{"formula": "Ti3Se", "sg": "Cmcm", "xc": "optB88-vdW", "near-Fermi-level density of states (DOS, window half-width ≈ 0.2 eV) [states/eV per atom]": 0.817}
{"formula": "Sc5SbBi4", "sg": "I4/m", "xc": "r2SCAN meta-GGA", "heat of formation [eV atom⁻¹]": -0.91}
{"formula": "cubic perovskite potassium nickel trifluoride", "case": "under biaxial strain of +0.75% in the (001) plane", "xc": "r2SCAN meta-GGA", "average volume per atom [Å^3/atom]": 12.9}
{"formula": "Zr3Ga4", "sg": "Immm", "xc": "optB88-vdW", "near-Fermi-level density of states (DOS, window half-width ≈ 0.2 eV) [states/eV per atom]": 0.462}
{"formula": "Mo4Co3Ir", "sg": "Pmm2", "case": "pressure: 6 GPa", "xc": "r2SCAN meta-GGA", "a-axis length [Å]": 4.273, "b-axis length [Å]": 5.277, "unit-cell parameter c [Å]": 4.623, "D_calc [g/cc]": 11.99, "mean nearest-neighbour (NN) spacing [Å]": 2.591, "smallest first-neighbour distance of molybdenum [Å]": 2.573}
{"formula": "AlCo5Ni4", "sg": "P3m1", "xc": "SevenNet-0 (machine-learned potential)", "elastic tensor component C44 [GPa]": 68.91, "VRH Poisson's ratio": 0.334, "polycrystalline longitudinal elastic wave velocity v_l [km/s]": 5.605, "isotropic aggregate V_S [km/s]": 2.797, "elastic Debye temperature θ_D [K]": 416.5}
{"formula": "CaAu5Si2", "sg": "Immm", "case": "uniaxial [010] strain of -0.5%", "xc": "r2SCAN meta-GGA", "average volume per atom [Å^3/atom]": 19.0}
{"formula": "GdLa2O4Cl", "sg": "P4/mmm", "xc": "HSE06 hybrid DFT", "average volume per atom [Å^3/atom]": 18.8}